First-principles data

| Formula | Space group | Case | Method | Energy of the lowest unoccupied d state above the CBM (G0W0 from r2SCAN) [eV] |
|---|---|---|---|---|
| Mn3Ga2O8 | C2/m, monoclinic | start: r²SCAN | spin-polarised G0W0 from r2SCAN | 0.00 |
| CaV3O8 | C2/m, monoclinic | start: r²SCAN | spin-polarised G0W0 from r2SCAN | 0.00 |